compound & symmetry & case & method & remark & result \\
\hline
rhombohedral Pb$_5$SSe$_2$Te$_2$ & R3m & - & r2SCAN+SOC & doubtful: it includes the strain energy of another functional's geometry & E$_f$ -0.49 eV atom⁻¹ \\
hexagonal InPd$_2$Sr & P6$_3$/mmc & uniaxial strain ε = -0.5% along [11$\bar{2}$0] & DFT (r2SCAN) & - & lowest zone-centre optic mode frequency (negative when imaginary) 36.96 cm⁻¹ \\
rhombohedral KMg$_4$Sb$_3$ & R$\bar{3}$m & - & hybrid DFT (HSE06) & - & lattice constant a 4.727 Å; cell parameter along the c axis 37.90 Å; density 3.406 g/cm³; mean nearest-neighbor separation 2.900 Å; shortest bond length from Mg to its first coordination sphere 2.744 Å; longest Mg bond length in the first coordination shell 2.974 Å \\
trigonal Cd$_3$Hg$_2$S$_8$Zn$_3$ & P3m1 & - & DFT (LDA) & - & computed electronic band gap 0.68 eV \\
rhombohedral Ag$_3$F$_7$Ti & R3m & uniaxial [11$\bar{2}$0] strain of +2%, laterally clamped & DFT (r2SCAN) & - & static relative permittivity 9.7 \\
orthorhombic CoCuIn$_2$ & Imm2 & - & DFT (r2SCAN) & doubtful; without LO-TO splitting & maximum zone-center phonon frequency (no LO-TO splitting) 254 cm⁻¹ \\
tetragonal GeNb$_2$Si$_7$W$_2$ & P4mm & - & DFT-PBEsol & - & E$_f$ -0.46 eV atom⁻¹ \\
InAl2N3 & P3m1 & +3% uniaxial strain along [0001] & hybrid DFT (HSE06) & - & computed direct gap E$_g$,dir 1.998 eV \\
orthorhombic Cu$_3$La$_2$Ni & Pmm2 & - & DFT (r2SCAN) & - & density 7.217 g/cm³; mean nearest-neighbor separation 2.645 Å; lattice constant a 3.887 Å; cell length b 4.267 Å; cell parameter along the c axis 7.313 Å; Cu-site bond length averaged over the 3 nearest neighbours 2.455 Å \\
rhombohedral SrZn$_3$ & R$\bar{3}$m & - & DFT (r2SCAN) & - & phonon contribution to the basal-plane electrical resistivity at 300 K 12.71 μΩ·cm; c-axis resistivity due to electron-phonon scattering at 300 K 57.78 μΩ·cm; e-ph coupling constant 0.564; electron MFP at 300 K 7.671 nm \\
alpha-Co & P6$_3$/mmc & uniaxial strain ε = +1% along [1$\bar{1}$00] & DFT (r2SCAN) & doubtful & mean Fermi speed 3.609 10⁵ m/s \\
VAu5 & P4/mmm & - & DFT-PBEsol & not the ground state; doubtful & volume per atom 16.3 Å3/atom \\